We ran r2SCAN meta-GGA on the (010) surface of Ba2Y2O5 (C2/m) (4.3 Å film) and found that its specific surface energy is 0.57 J m⁻². When the (100) surface of NiGaO3 (R-3) (8.2 Å film) is calculated with DFT (PBEsol), the specific surface energy is 1.58 J m⁻². We ran HSE06 hybrid DFT on the (010) surface of Ti3VC2N2 (C2/m) (4.5 Å film) (remark: doubtful: it includes the strain energy of another functional's geometry) and found that its specific surface energy is 3.21 J m⁻². We ran MACE-MPA-0 (machine-learned potential) on the (11-20) surface of InScO3 (R3m) (6.8 Å film) and found that its specific surface energy is 0.91 J m⁻². When a (11-20)-oriented Al2NiPd3Zr2 surface (P3m1) (10.5 Å thick layer) is calculated with HISS (remark: doubtful: it includes the strain energy of another functional's geometry), the specific surface energy is 1.96 J m⁻². We ran DFT (PBEsol) on the (010) surface of LaCoN3 (C2/m) (4.0 Å film) and found that its specific surface energy is 0.71 J m⁻². When a (010)-oriented Zn2Hg2CdSe5 surface (Imm2) (8.3 Å thick layer) is calculated with HISS (remark: doubtful: it includes the strain energy of another functional's geometry), the specific surface energy is 0.28 J m⁻². We ran HISS on the (100) surface of CaNi2Ga2 (P4/nmm) (4.1 Å film) (remark: doubtful: it includes the strain energy of another functional's geometry) and found that its specific surface energy is 1.01 J m⁻². When a (11-20)-oriented V4N2PAs surface (P-6m2) (4.5 Å thick layer) is calculated with HSEsol (remark: doubtful: it includes the strain energy of another functional's geometry), the specific surface energy is 1.74 J m⁻². When the (110) surface of TaPt (Cmcm) (10.8 Å film) is calculated with EAM (force field), the specific surface energy is 2.10 J m⁻². When a (001)-oriented ZnSr2O3 surface (C2/c) (17.7 Å thick layer) is calculated with rigid-ion Morse (force field), the specific surface energy is 0.95 J m⁻². When the (10-11) surface of Sr2Ca2Zn3 (R-3m) (8.9 Å film) is calculated with optPBE-vdW, the specific surface energy is 0.63 J m⁻². We ran DFT (PBEsol) on a (100)-oriented SnCd2GeAs4 surface (I-42m) (5.9 Å thick layer) and found that its specific surface energy is 0.57 J m⁻². When a (001)-oriented V3Ti surface (Cmcm) (8.4 Å thick layer) is calculated with DFT (PBEsol), the specific surface energy is 2.34 J m⁻². We ran HSE06 hybrid DFT on the (001) surface of NbNi4 (Imma) (6.1 Å film) (remark: doubtful: it includes the strain energy of another functional's geometry) and found that its specific surface energy is 2.34 J m⁻². When the (110) surface of FeCr2Se4 (C2/m) (6.8 Å film) is calculated with DFT-LDA (remark: doubtful: it includes the strain energy of another functional's geometry), the specific surface energy is 0.98 J m⁻². We ran WC on a (10-10)-oriented CoTi5 surface (P6_3/mmc) (9.4 Å thick layer) (remark: doubtful: it includes the strain energy of another functional's geometry) and found that its specific surface energy is 2.06 J m⁻². We ran PET-MAD-S 1.6 (machine-learned potential) on the (010) surface of Y3Sc7 (C2/m) (9.4 Å film) and found that its specific surface energy is 1.16 J m⁻². When a (10-10)-oriented MnTiBa2Se6 surface (P-3m1) (12.0 Å thick layer) is calculated with DFT (PBEsol) (remark: not the ground state), the specific surface energy is 0.27 J m⁻². When the (001) surface of ScNbGe (P4/nmm) (22.1 Å film) is calculated with r2SCAN+SOC, the specific surface energy is 1.10 J m⁻². When the (001) surface of BaAs2P (C2/m) (13.5 Å film) is calculated with SCAN+rVV10 (remark: doubtful: it includes the strain energy of another functional's geometry), the specific surface energy is 0.82 J m⁻². When the (110) surface of Au6Ag2Ge (Cmmm) (13.8 Å film) is calculated with WC (remark: doubtful: it includes the strain energy of another functional's geometry), the specific surface energy is 0.94 J m⁻². When a (100)-oriented TiAg2MgS4 surface (I-4) (11.3 Å thick layer) is calculated with PET-OMAD-S (machine-learned potential), the specific surface energy is 0.49 J m⁻². When a (110)-oriented AgYLaCa surface (P4mm) (12.8 Å thick layer) is calculated with SevenNet-l3i5 (machine-learned potential), the specific surface energy is 0.47 J m⁻². We ran PET-OMat-S (machine-learned potential) on a (10-11)-oriented Mn2SrF6 surface (P-31m) (14.0 Å thick layer) and found that its specific surface energy is 0.42 J m⁻². When a (10-10)-oriented GaHf2N surface (P6_3/mmc) (11.0 Å thick layer) is calculated with PET-MAD-S 1.6 (machine-learned potential), the specific surface energy is 2.57 J m⁻². We ran PET-OMAD-S (machine-learned potential) on a (110)-oriented VMoTa4C6 surface (C2/m) (8.8 Å thick layer) and found that its specific surface energy is 2.40 J m⁻². When a (110)-oriented anatase HfO2 surface (5.6 Å thick layer) is calculated with DFT (PBEsol), the specific surface energy is 1.66 J m⁻². When a (100)-oriented Eu2CN2Cl2 surface (C2/m) (9.4 Å thick layer) is calculated with HSE06 hybrid DFT (remark: doubtful: it includes the strain energy of another functional's geometry), the specific surface energy is 0.72 J m⁻². We ran HSE06 hybrid DFT on a (110)-oriented Zn3AuIr2 surface (P4/mmm) (6.5 Å thick layer) (remark: doubtful: it includes the strain energy of another functional's geometry) and found that its specific surface energy is 1.62 J m⁻². When a (110)-oriented Al3AgNi2 surface (P4/mmm) (8.1 Å thick layer) is calculated with MACE-MPA-0 (machine-learned potential), the specific surface energy is 1.26 J m⁻². When a (100)-oriented Al2Ta2Hf surface (P4/mbm) (10.7 Å thick layer) is calculated with BLYP (remark: doubtful: it includes the strain energy of another functional's geometry), the specific surface energy is 2.04 J m⁻².